Calculated properties

Crystal  System  Method  Remark  Substitutional incorporation energy (P source: gaseous PH3 minus 3/2 H2, Si sink: crystalline Si) [eV]  Segregation energy E_seg with respect to the same type of site at a depth of 4.4 Å (negative if this site is favoured) [eV]
P_Si in the surface plane of C54-TiSi2(111) (Si termination)  axes a < b < c  rev-vdW-DF2  this method missed its lab check on pure metals; the clean surface is partly reconstructed  -0.91  -0.25